DFT results

| Crystal | Space group | System | Method | Remark | Result |
|---|---|---|---|---|---|
| (010)-oriented Pb4SnSTe4 surface | Cm | 6.9 Å film | DFT-HSE06 | - | ionization potential 4.50 eV |
| Ga7P2As2Sb3 | P1 | Ga-site Zn (Zn_Ga) (next to 4 Sb), 1 in 14 | PET-OMat-S+D3(BJ) (machine-learned potential) | - | substitution energy 0.39 eV |
| LaRu2Ga2 | I4/mmm | Au substituting for Ru, 1 in 10 | BEEF-vdW | doubtful: it includes the strain energy of another functional's geometry | substitution energy -0.79 eV |
| TaVCr4Mo2 | P-4m2 | - | DFT-r2SCAN | - | density of states within about 0.4 eV of the Fermi level 0.599 states/eV per atom |
| Ti5Sn3 | P63/mcm | Sn-site Y (Y_Sn), 1 in 12 | DFT-HSE06 | - | density of states within about 0.4 eV of the Fermi level 0.579 states/eV per atom |
| FeIn2Se4 (iron indium selenide) | I-4 | Fe-site Bi (Bi_Fe), 1 in 5 | DFT-PBEsol | - | substitution energy 0.16 eV |
| MgNi2Ga | P4/mmm | - | MS-PBEl | - | calculated band gap 0.00 eV |
| WMoS2Se2 | Pmn21 | W-site vanadium, 1 in 4 | DFT-r2SCAN | doubtful: it includes the strain energy of another functional's geometry | substitution energy -0.28 eV |